DFT results

At the r2SCAN level, K₄Na₂MnCl₈ (I4/mmm) (remark: doubtful) shows an electron effective mass of 1.56 m_e.